Computed values

We ran r2SCAN+rVV10 on the reaction Al-O + H2 → Al-H + H-O of one molecule with one Al-O bond in amorphous Al₂O₃ network (single 1.72 Å bond picked for low TS energy, attacked Al 4-fold coordinated by O, leaving O 3-fold coordinated by Al with its other bonds at 127° and 148° to this one) (remark: this method missed its lab check on reaction energies; a learned potential made the glass; other bonds change too; the search is unsure in glasses with a metal; the attacked bond doesn't fully break; includes a lasting rearrangement of the glass) and found that its change in Gibbs free energy on reaction at 1 bar per gaseous species and 25 °C is 1.31 eV, its change in Gibbs free energy on reaction at 1 bar per gaseous species and 400 °C is 1.80 eV and its change in Gibbs free energy on reaction at 1 bar per gaseous species and 900 °C is 2.47 eV.
When the gas-phase dissociative ionization e⁻ + GeCl2(OiPr) → GeCl2⁺ + OiPr + 2 e⁻ is calculated with ωB97M-V//ωB97X-D3(BJ) (remark: not checked against measurements), the thermodynamic threshold (T = 0 K) is 11.83 eV.
We ran LAK on r2SCAN geometries on an In atom (with a share of the trapped electrons; neighbours O at 2.13, 2.23, 2.38 and 2.46 Å; nearest metal Ga at 3.14 Å; 3.99 Å from the defect) at interstitial H (charge -1; as a hydroxyl; nearest metals Zn at 2.4 Å, Ga at 2.5 Å, In at 2.6 Å, In at 2.7 Å and Zn at 3.0 Å) in InGaZnO₄ (amorphous, quench rate = 3 K/ps) (remark: such values missed their lab check, which had only other elements; a learned potential made the glass; it may ionize in a larger cell; metals trap two of the electrons, and in HSE06 such forms are almost never as stable as charge +1; includes a lasting rearrangement of the glass) and found that its ¹¹⁵In NMR quadrupolar coupling parameter C_Q is -226 MHz and its EFG asymmetry parameter η is 0.77.
When a Zn atom (bonded to 4 O at 1.94 to 2.05 Å) in non-crystalline In–Ga–Zn oxide with [In]:[Ga]:[Zn] = 1:3:2 (no defects, quench #3) is calculated with DFT (r2SCAN) (remark: such values missed their lab check; a learned potential made the glass), the ⁶⁷Zn quadrupolar coupling constant C_Q is 13.8 MHz and the EFG asymmetry parameter η is 0.15.
When a C atom (bonded to 3 H and C) of intact adsorbed EtSH on bare AlN(10-10) (coverage 1.08 per nm²) is calculated with r2SCAN ΔSCF on r2SCAN+rVV10 geometries (remark: its lab check passed, but had no case like this; at best metastable, as a reacted form is lower), the C 1s XPS peak position on a binding-energy scale zeroed at the adsorbate-free surface's vacuum level and calibrated with one measured line is 290.48 eV.
We ran r2SCAN + SOC + Boltzmann transport on 4H hexagonal Ag and found that its ρph along the a axis at 373 K is 2.51 μΩ·cm, its c-axis phonon-limited resistivity at 373 K is 2.41 μΩ·cm and its directionally averaged electron-phonon resistivity at 373 K is 2.47 μΩ·cm.
When anatase TiO₂ co-doped with 1 Ga substituting for Ti and 1 interstitial Li per 8 formula units (stress-free P222 structure, lowest-energy arrangement identified, parent anatase axes, a ≤ b) is calculated with PBEsol on r2SCAN+rVV10 geometries (remark: not checked against measurements), the ⟨Z*aa⟩ of O is -3.10 e, the mean Born charge of oxygen in the b direction is -3.10 e, the mean Born effective charge Z*cc of O is -2.72 e, the ⟨Z*aa⟩ of Li is 0.98 e, the mean Born charge of lithium in the b direction is 0.98 e and the mean Born effective charge Z*cc of Li is 1.08 e.
We ran r2SCAN on HSE06 geometries on a vacancy of Hf next to a vacancy of O in HfZrO4 [Pc] (polar orthorhombic phase, Hf and Zr in alternate (001) planes, charge -3, spin 1/2, on the O site with 2 Hf and 1 Zr at a mean 2.11 Å, about C1 symmetry, nucleus: Zr with 6 O at 2.02 to 2.28 Å, with the most spin) and found that its ∫(ρ↑ − ρ↓) dV over the atom's Voronoi cell is 0.384 electrons.
When gaseous AlMe(OH2) (name: aqua(methyl)aluminium) is calculated with binary-encounter-Bethe (BEB) theory on Hartree-Fock orbitals with an ωB97M-V threshold (remark: not checked against measurements), the total ionisation cross section σ_ion for 8 eV electrons is 0.640 Å², the total ionisation cross section σ_ion for 10 eV electrons is 1.69 Å², the total ionisation cross section σ_ion for 12 eV electrons is 2.54 Å², the total ionisation cross section σ_ion for 15 eV electrons is 3.83 Å², the total ionisation cross section σ_ion for 20 eV electrons is 5.83 Å² and the total ionisation cross section σ_ion for 30 eV electrons is 8.25 Å².
When the gas-phase dissociative ionization e⁻ + nBu → CH3CH2CH2CH + H⁺ + 2 e⁻ (parent molecule: butyl radical) is calculated with CCSD(T)//ωB97X-D3(BJ) (remark: not checked against measurements; a ground state's spin is unsure), the thermodynamic threshold (T = 0 K) is 18.18 eV.
We ran ωB97X-D3(BJ) on gaseous CClBrI⁻ (singlet, anion of: bromochloroiodomethyl radical) and found that its E_ZPE is 0.129 eV.
When H2S adsorbed on TiN(111), with a full layer of O in the places of the next N, and H on one O in three (coverage 1.08 per nm², intact) is calculated with r2SCAN+rVV10 (remark: not checked against measurements; an idealized termination), the adsorbate binding energy Eb (more negative = stronger binding) is -0.50 eV.
When Ni_Ga in beta-Ga₂O₃ (lowest-energy configuration for each charge state) is calculated with hybrid DFT (HSE06) (remark: the supercell may bias an open shell's anisotropy; not checked against measurements), the strain derivative of the defect formation energy, dE_f/dε, for biaxial tension in the (001) plane, q = -1, EF at the VBM is -44 meV/% and the rate of change of formation energy with axial tensile strain, stress applied along [100] only, charge -1, electron chemical potential at the valence band maximum is -11 meV/%.
When an isolated pair of neutral Ti and Tc atoms (lowest electronic state found, classical scattering by the repulsive part of the potential, by centre-of-mass energy) is calculated with scalar-relativistic ωB97M-V (remark: not checked against measurements), the transport cross-section σtr at E = 100 eV is 3.56 Å², the transport cross-section σtr at E = 300 eV is 2.34 Å², the transport cross-section σtr at E = 1000 eV is 1.33 Å² and the transport cross-section σtr at E = 3000 eV is 0.675 Å².
We ran DFT (r2SCAN) on a nearest-neighbor N_O–Li_Zn pair in B4 OZn (charge -1, C3v symmetry, atom: the defect's N, with 3 Zn and 1 Li as neighbours) and found that its highest single-atom vibrational wavenumber with all other atoms frozen is 588 1/cm, its ν̃_E (intermediate-stiffness axis, all other atoms fixed) is 586 1/cm and its ν̃_E (softest axis, all other atoms fixed) is 342 1/cm.
We ran DD-PBE0 on HSE06 geometries on Fe_In in bixbyite In₂O₃ (charge +2, spin 3/2, on the In site with 6 O at a mean 2.18 Å, about S6 symmetry, nucleus: O with 1 Fe at 1.91 Å and 3 In at 2.25 to 2.33 Å, 1.91 Å from the atom with the most spin, mean of 6 alike) and found that its isotropic hyperfine parameter a for ¹⁷O is -5.89 MHz, its axial component of the ¹⁷O hyperfine tensor, (A∥ − A_iso)/2 is 5.84 MHz, its oxygen-17 quadrupole coupling constant (QCC) is -6.69 MHz and its ∫(ρ↑ − ρ↓) dV over the atom's Voronoi cell is -0.038 electrons.
We ran DFT (r2SCAN) on a Zn atom (bonded to 4 O; 3.46 Å from the defect) at an O vacancy holding one H (charge +1; as H on metal; the missing O was bonded to 2 Ga and 1 Zn; nearest metals Ga at 1.9 Å, Ga at 2.0 Å, Ga at 3.2 Å, Ga at 3.3 Å and Zn at 3.5 Å) in a-Ga-Zn-O (cation ratio Ga:Zn = 5:1) (remark: not checked against measurements; a learned potential made the glass; without the cell's charged background, about 0.2 eV higher per unit of positive charge; with the core hole its sign may differ) and found that its ΔEB(Zn 1s, initial state) with respect to the pristine-film Zn average is 0.42 eV and its initial-state ΔBE(Zn 1s) vs. the same atom without the defect is -0.14 eV.
When cyclo-C(CH₂CH₃)(SiH₃)CHCHCHCH_ads at the Ni/Si-terminated NiSi(111) surface is calculated with rev-vdW-DF2 (remark: this method missed its lab check; some starts fell apart, so it may be short-lived), the adsorption energy ΔE_ads (exothermic negative) is -1.75 eV and the formation energy referenced to gas-phase CH₄, SiH₄ and H₂ is 5.47 eV.
When CoCp(CO)2 adsorbed on bare monoclinic ZrO2(-111) (molecularly adsorbed at 0.75 per nm²) is calculated with ωB97M-V//r2SCAN+rVV10 (remark: not checked against measurements), the adsorbate binding energy Eb (more negative = stronger binding) is -1.44 eV.
When butanethiol adsorbed on amorphous HfO₂ film surface with an areal OH density of 6.7/nm² (simulation cell cross-section 1.19 nm²) is calculated with rev-vdW-DF2//r2SCAN+rVV10 (remark: not checked against measurements; one patch of a glass that a learned potential made), the ΔE_ads for the molecularly adsorbed state (negative = stable) is -0.95 eV.
We ran PBE0-D3(BJ)/SMD//B3LYP-D4 on HF₂⁻-induced Si–N bond breaking in water at the Si(OH)-NH vertex of a Si₄(NH)₆ cage that represents silicon nitride and carries H at its remaining vertices (reactants plus 3 explicit H2O, etchant conc. 1 M, direct non-adduct route) (remark: this method missed its lab check; the change with temperature is unreliable; ωB97M-V's Si-N barriers are far below those from measured etch rates) and found that its log10(k_Eyring/s⁻¹) per bond at 80 °C with 1 mol/L etchant is 5.9.
We ran ωB97M-V//PBE0-D3(BJ) on the gas-phase reaction VOCl3 → VCl3 + O (remark: not checked against measurements; unsure, as CCSD(T) disagrees) and found that its bond dissociation enthalpy at 298 K is 489.6 kJ mol⁻¹, its ΔG_rxn at 298 K and 1 bar is 442 kJ mol⁻¹, its ΔG_rxn at 500 K and 1 bar is 410 kJ mol⁻¹ and its ΔG_rxn at 700 K and 1 bar is 378 kJ mol⁻¹.
We ran r2SCAN+rVV10 on wurtzite AlN with 27.1% Sc on the cation sublattice (0 GPa, Al₃₅Sc₁₃N₄₈ quasirandom supercell, single configuration, one polar domain) and found that its clamped-ion contribution to the piezoelectric constant e33 is -0.51 C m⁻², its ion-relaxation contribution to e33 is 2.75 C m⁻² and its C33 (clamped-ion) is 382 GPa.
We ran CCSD(T)//ωB97X-D3(BJ) on the gas-phase dissociative electron attachment e⁻ + IrOBr3 → IrOBr2⁻ + Br (remark: not checked against measurements; some of this molecule's thresholds have a large triples correction) and found that its thermodynamic threshold (T = 0 K) is -1.08 eV.
We ran scalar-relativistic PBE0 on an isolated pair of neutral O and Ga atoms (lowest electronic state found, relative to the separate atoms) (remark: not checked against measurements) and found that its energy relative to the separated atoms at R = 0.9 Å is 55.74 eV, its energy relative to the separated atoms at R = 1 Å is 31.18 eV, its energy relative to the separated atoms at R = 1.1 Å is 15.87 eV, its energy relative to the separated atoms at R = 1.2 Å is 6.594 eV, its energy relative to the separated atoms at R = 1.3 Å is 1.182 eV and its energy relative to the separated atoms at R = 1.4 Å is -1.817 eV.
We ran harmonic transition-state theory on optB88-vdW//rev-vdW-DF2 on the elementary step CH₃C(CH₂)OH* + * → CH₃C(CH)OH* + H* on Rh(111) (remark: the same calculation in rev-vdW-DF2 missed its lab check on barriers) and found that its log10 kf(200 °C) in s⁻¹ is 9.0, its log10 kf(300 °C) in s⁻¹ is 9.7, its log10 kf(400 °C) in s⁻¹ is 10.2, its log10(k_rev/s⁻¹) at 300 °C, per site at unit coverages is 8.2 and its log10 of the probability of reaction per surface impingement from the gas at 300 °C is 0.0.
We ran binary-encounter-Bethe (BEB) theory on Hartree-Fock orbitals with an ωB97M-V threshold on gaseous MoCl(CO)5 (name: pentacarbonylchloromolybdenum) (remark: not checked against measurements; Hartree-Fock's electronic state may differ from DFT's) and found that its total ionisation cross section σ_ion for 70 eV electrons is 19.8 Å², its total ionisation cross section σ_ion for 100 eV electrons is 20.0 Å², its total ionisation cross section σ_ion for 200 eV electrons is 16.8 Å², its total ionisation cross section σ_ion for 500 eV electrons is 10.4 Å² and its total ionisation cross section σ_ion for 1000 eV electrons is 6.42 Å².
We ran hybrid DFT (HSE06) on I_Te in α-GeTe and found that its r_min(I–Ge), charge state q = +1 is 3.03 Å and its off-center displacement of I (charge state +1) is 0.09 Å.
When Ir(acac)(CO)2 adsorbed on Si-terminated IrSi(011) (axes b < a < c) (acac: acetylacetonate) is calculated with detailed balance with unit sticking on optB88-vdW//rev-vdW-DF2 (remark: the same calculation in rev-vdW-DF2 missed its lab check on binding energies), the log10(kd/s⁻¹) for desorption at 200 °C is -8.8, the log10(kd/s⁻¹) for desorption at 300 °C is -4.0 and the log10(kd/s⁻¹) for desorption at 400 °C is -0.6.
When an O atom (bonded to 3 In and 1 Ga; 3.22 Å from the defect) at an O vacancy (charge +2; the missing O was bonded to 1 In and 2 Ga; nearest metals Ga at 2.1 Å, In at 2.4 Å, Ga at 2.6 Å, In at 3.3 Å and In at 3.3 Å) in amorphous In-Ga oxide (In:Ga = 2:1) is calculated with LAK on r2SCAN geometries (remark: such values missed their lab check; a learned potential made the glass), the ¹⁷O NMR quadrupolar coupling parameter C_Q is -2.00 MHz.
We ran PBE0-D3(BJ)//ωB97X-D3(BJ) on gaseous AlCl2(NHtBu) (name: (tert-butylamido)dichloroaluminium) and found that its vertical ionization energy is 9.03 eV.
We ran r2SCAN+rVV10 on the reaction Ge2H6 → Ge2H5* + H* (with the H going to the surface's N or O, opening one of the surface's Si-N bonds) on amorphous Si2N2O with 1.7 NH2, 3.4 OH and 3.4 NH per nm² (1.18 nm² cell) (remark: this method missed its lab check on barriers; an unconfirmed saddle; its edge-sharing tetrahedra may be unusually reactive; one patch of a glass that a learned potential made; the saddle may be that of another motion; the slab has a lower form) and found that its activation barrier relative to the adsorbed state is 1.68 eV and its TS energy relative to separated reactants is 1.21 eV.